Calculated properties

MACE-MPA-0 (machine-learned potential) predicts that ScTlTe2O8 (P-3m1) has a softest optical mode frequency at q = 0 (negative if unstable) of -53.81 cm^-1.
GFN1-xTB (tight binding) gives S1 Se1 Ti1 (P-4m2) a density of states within about 0.4 eV of the Fermi energy of 1.621 states/eV per atom.
HSE06+D3 predicts that CS2 (Pa-3) (-0.8% biaxial strain in the (001) plane) has a crystallographic density D_x of 1.382 g/cc, an average nearest-neighbour interatomic distance of 1.542 Å, a shortest S–neighbor distance in the first coordination shell of 1.542 Å, a d_max from S to its first coordination shell of 1.542 Å and an out-of-plane strain normal to (001) of 1.002 %. In the lab, unstrained CS2 (Cmce) shows a density of 1.554 g/cm³.
HSE06 predicts that Ti2Au2AlIn (P-4m2) has an average volume per atom of 19.5 A^3/atom.
r²SCAN+rVV10 predicts that Mn2 O6 Ti1 Zn1 (R3) has a m_e* of 2.17 m_e.
rev-vdW-DF2 gives Br3 F1 H2 In2 (P3m1) a computed bandgap energy of 0.61 eV.
HSE06 predicts that Cd1 Pb2 S1 Se2 (I4mm) ((001)-plane biaxial strain: -0.8%) has a computed direct gap E_g,dir of 1.304 eV.
LDA predicts that As1 O1 S1 (I4/mmm) has an enthalpy of formation of -0.78 eV atom⁻¹.
PET-OMat-S (machine-learned potential) predicts that Sn5Se4Te (I4/mmm) (remark: without LO-TO splitting) has a highest Γ-point phonon frequency of 138 cm^-1.
GGA-PBEsol gives TaVO4 (Pmc21) a softest optical mode frequency at q = 0 (negative if unstable) of 35.71 cm^-1.
TASK predicts that lead(II) titanate (P2₁/m) has a computed bandgap energy of 3.85 eV.
HSE06 predicts that Ba1 Nb1 O8 Sb2 (P-3m1) (remark: doubtful: it includes the strain energy of another functional's geometry) has an enthalpy of formation of -1.84 eV atom⁻¹.
GGA-PBEsol predicts that As3 Ge1 In1 Zn1 (Cm) has a density of states within about 0.2 eV of the Fermi energy of 0.040 states/eV per atom.
HSE06 gives Sn2CoN2 (I4/mmm) a computed bandgap energy of 0.00 eV.
LDA gives PbFCl-type lanthanum sulfofluoride ((001)-plane biaxial strain: +1%) a hole effective mass (harmonic mean over directions) of 1.039 m_e, a total energy per atom referenced to zero strain of 1.849 meV/atom and an average in-plane stress (tensile positive) of 1.589 GPa.
LDA gives Hf2 Nb1 Se6 (C2/m) a density of states within about 0.2 eV of the Fermi energy of 0.378 states/eV per atom.
HSE06 predicts that Ag1 Ca2 Cl6 Li1 (R3) ((0001)-plane biaxial strain: +2%) has an out-of-plane strain normal to (0001) of -2.059 %.
WC gives Al2 B2 P3 Sb1 (Cm) (remark: doubtful: it includes the strain energy of another functional's geometry) an enthalpy of formation of -0.17 eV atom⁻¹.
r²SCAN predicts that PbHfS3 (Pm-3m) has a computed bandgap energy of 1.01 eV.
MS2 gives C1 N2 Ta1 W2 (P3m1) a density of states within about 0.2 eV of the Fermi energy of 0.331 states/eV per atom.
HISS predicts that CH₆F₆N₃As (R-3m) has a computed bandgap energy of 6.25 eV.
OFR2 gives Co1 Sb1 Te1 (Pmn2₁) (at the lattice parameters of IrSbTe) a density of states within about 0.2 eV of the Fermi energy of 0.267 states/eV per atom.
r²SCAN predicts that WMo2Ni2 (I4mm) has an enthalpy of formation of 0.03 eV atom⁻¹.
PET-OMat-S (machine-learned potential) gives O3 Ru1 Ti1 (R-3m) a bulk modulus B_0 of 172 GPa.